Calculated properties

formula  system  method  remark  result
p(2×2) asymmetric-dimer reconstruction of clean Ge(100)  C atom (in C2H6N; bonded to 3 H and N; one of 2 alike) of reacted Ta(NMe2)5 (split into C8H24N4Ta (on Ge) and C2H6N (on Ge)), at a coverage of 0.78/nm²  r2SCAN+rVV10  other products may be lower  shortest bond length C-H 1.09 Å; longest bond length C-H 1.11 Å; bond length C-N 1.45 Å; height above the adsorbate-free surface's top heavy atom 1.3 Å
β-Si3N4(0001) slab with 6.0 NH2 and 6.0 NH surface sites per nm²  reaction Al-N-H* + AlMe3 → Al-N-AlMe2* + CH4 (next cycle's ligand exchange; following N-H* + AlMe3 → N-AlMe2* + CH4 and then N-AlMe2* + NH3 → N-AlMe(NH2)* + CH4 and then N-AlMe(NH2)* + NH3 → N-Al(NH2)2* + CH4; the grafted Al is bonded to one N and two NH2 of the surface), simulation cell of area 1.50 nm²  r2SCAN+rVV10  not checked against measurements  adsorption energy before reaction (negative if bound) -1.80 eV
bare (111)-oriented platinum surface  surface Pt atom (bonded to 9 Pt, and to In of the adsorbate; level with the adsorbate-free surface's top heavy atom; one of 3 alike) beside reacted InMe3 (split into CH3In (on Pt) and 2 × CH3 (on Pt)), at a coverage of 0.94/nm²  r2SCAN+rVV10  other products may be lower  shortest bond length Pt-Pt 2.74 Å; longest bond length Pt-Pt 2.86 Å; bond length Pt-In (to the adsorbate) 2.67 Å
α-cristobalite SiO2(101) surface with 4.9 single silanol groups per nm²  surface O atom (bonded to H and Si, and to Al of the adsorbate; level with the adsorbate-free surface's top heavy atom) beside intact adsorbed Al(OEt)3, at a coverage of 0.61/nm²  r2SCAN on r2SCAN+rVV10 geometries  -  Bader charge of O (ground state) -1.54 e; Bader charge of O (with the core hole, counting its charge) -1.07 e
the aqueous equilibrium [Zr(OH)4(H2O)2] + C3H7NO3 ⇌ [Zr(C3H6NO3)(OH)3(H2O)] + 2 H2O  ligand, in any protonation state: L-serinate  LC-ωPBE-D3(BJ)/SMD//B3LYP-D4 with no outer waters  not checked against measurements, and ωB97M-V/SMD's mean absolute error on binding constants is 9.3 log units  log10 of the equilibrium constant at 25 °C 7.4
amorphous 2:3:1 indium-gallium-zinc oxide  O atom (neighbours Zn at 2.00 Å (which has 4 O), Ga at 2.05 Å (5 O), In at 2.15 Å (6 O), In at 2.32 Å (6 O)), quenched sample no. 2, free of defects, convolved with a 1 eV broadening function, energies calibrated on the observed peak of ZnO  r2SCAN with a full core hole  not checked against measurements; a learned potential made the glass  peak cross-section of the O K-edge absorption (1st of 3 peaks) 1.50 Mb; peak cross-section of the O K-edge absorption (2nd of 3 peaks) 0.61 Mb; peak cross-section of the O K-edge absorption (3rd of 3 peaks) 0.45 Mb
(La, Sc) co-substituted perovskite BaTiO3 (1 La on Ba sites and 1 Sc on Ti sites per 8 formula units)  monodomain at 0 K and constant strain, one unstressed quasi-random configuration, SG R3m, pseudocubic lattice parameters a ≤ b ≤ c  LDA  the same calculation in r2SCAN+rVV10 missed its lab check; the cell is polar, so this may be a frozen ferroelectric's response  mean static permittivity 76.2; static permittivity along a 76.2; static permittivity along b 76.2; static permittivity along c 76.2
gas-phase dissociation TiCl3(hfac)⁺ → TiCl2(hfac) + Cl⁺  hfac: hexafluoroacetylacetonato  ωB97M-V//ωB97X-D3(BJ)  not checked against measurements  dissociation energy at 0 K 5.83 eV